Calculated properties

Crystal; Symmetry; System; experiment; Method; Remark; Result
LaPtAsO6; #149; -; -; DFT-r2SCAN; doubtful; electron band mass 1.85 m0
SrMgCu2Ge2; #164; same cell size and shape as SrMgZn2Ge2; -; DFT-PBEsol; -; room-temperature resistivity 25.1 μΩ cm
scheelite-type hafnium silicate; #88; +1.2% (110) biaxial strain; unstrained HfSiO4 (amorphous): band gap = 6.0 eV; OFR2; -; calculated electronic band gap 4.92 eV
YGaAl2N4; Cm; -; -; DFT-PBEsol; -; orientationally averaged refractive index in the long-wavelength limit 2.425
Sn2S3Te; #12; -; -; HSE06+D3(BJ); -; calculated electronic band gap 0.00 eV
Ga3Al5; #65; -; -; PET-OMAD-S (machine-learned potential); -; formation energy per atom 0.02 eV per atom
SnGeSi6; #111; -2.4% (001) biaxial strain; -; PET-OMAD-S (machine-learned potential); -; lowest ω_opt(Γ) (< 0 if imaginary) 65.42 1/cm
SrSbNO2; Ima2; -; -; DFT-PBEsol; -; volume per atom 13.2 Å3/atom
Li3YAs2; #164; -; -; DFT-r2SCAN; -; mh* (harmonic average over directions) 0.286 m0
TaNb2W2Mo; #65; -; -; DFT (LDA); -; volume per atom 16.0 Å3/atom
Ti2Pt2NiCuAl2; #115; -; -; DFT (LDA); -; D(E) averaged from about 0.2 eV below to about 0.2 eV above EF 0.649 states/eV per atom
Rb2Li2MgZnSe4; C222; -; -; mBEEF; doubtful; mh* (harmonic average over directions) 1.250 m0
TaPt; Pmma; -; -; DFT-r2SCAN; -; room-temperature resistivity 22.3 μΩ cm
Nb5Hf; C2/m; on the lattice of Nb5V; -; DFT-r2SCAN; -; D(E) averaged from about 0.2 eV below to about 0.2 eV above EF 1.400 states/eV per atom
MgAu2F8; #12; -; -; optB88-vdW; -; formation energy per atom -1.84 eV per atom
L12 NbRh3; -; +3% (110) biaxial strain; -; DFT-HSE06; -; lowest ω_opt(Γ) (< 0 if imaginary) 99.72 1/cm
W2MoAl; #40; -; -; PET-MAD-S 1.6 (machine-learned potential); -; volume per atom 15.4 Å3/atom
NiCoO2; #166; same cell size and shape as PtCoO2; -; CHGNet 0.3.0 (machine-learned potential); -; lowest ω_opt(Γ) (< 0 if imaginary) 102.6 1/cm
LaPdSn; P-62m; -; -; vdW-DF-cx; -; D(E) averaged from about 0.2 eV below to about 0.2 eV above EF 0.303 states/eV per atom
Mn3ZnS2Te2; #160; -; -; DFT-HSE06; not the ground state; volume per atom 26.7 Å3/atom
Na2HfTeO6; #148; -; -; DFT-HSE06; -; volume per atom 11.9 Å3/atom
Cu2CdI4; #121; -; -; DFT (LDA); without LO-TO splitting; highest Γ-point phonon frequency 161 1/cm
NaPd2; Fd-3m; -; -; DFT-PBEsol; -; "D(E) averaged from about 0.2 eV below to about 0.2 eV above EF 0.498 states/eV per atom; VRH shear modulus G 48.73 GPa; VRH Young's modulus 125.0 GPa; elastic stiffness constant C11 146.6 GPa; elastic stiffness constant C12 70.84 GPa; elastic stiffness constant C44 57.70 GPa"
B3 zinc oxide; -; -2.4% strain along the [110] axis, no transverse cell relaxation; -; Tersoff (force field); -; "E_strained − E_unstrained 5.192 meV per atom; stress along the uniaxial loading direction (positive for tension) -6.138 GPa"